[r2SCAN] stannite Cu2HgSe4Sn (I-42m): ΔHf = -0.33 eV per atom
[r2SCAN] ErS3Sc (Pnma), at 600 K: κL = 1.1 W/mK, monoisotopic lattice thermal conductivity = 1.1 W/mK, phonon thermal conductivity for a grain size of 100 nm = 1.0 W/mK, lattice contribution to the thermal diffusivity = 0.57 mm²/s, ρc_v = 1.93 MJ/(m³ K), specific-heat-weighted anharmonic phonon linewidth in percent of frequency = 6.3
[r2SCAN + spin-orbit coupling] Ca5O6Zn (C2/m), conduction electrons: Seebeck coefficient (1e+18 cm⁻³ doping, 900 K) = -536 μV/K, Seebeck coefficient (1e+19 cm⁻³ doping, 900 K) = -340 μV/K, Seebeck coefficient (1e+20 cm⁻³ doping, 900 K) = -165 μV/K
[HSE06 + spin-orbit coupling] arsenic pentoxide (As2O5) (P4_12_12), p-type transport (remark: The holes are so heavy that they may hop rather than move in bands, which the calculation assumes): Seebeck coefficient (1e+18 cm⁻³ doping, 600 K) = 765 μV/K, Seebeck coefficient (1e+19 cm⁻³ doping, 600 K) = 567 μV/K, Seebeck coefficient (1e+20 cm⁻³ doping, 600 K) = 370 μV/K, Seebeck coefficient (1e+21 cm⁻³ doping, 600 K) = 179 μV/K